{"compound": "Co-åkermanite (Ca₂CoSi₂O₇)", "system": "AFM stacking of FM (100) layers", "method": "PBE", "net magnetic moment μ [μB per atom]": 0.0}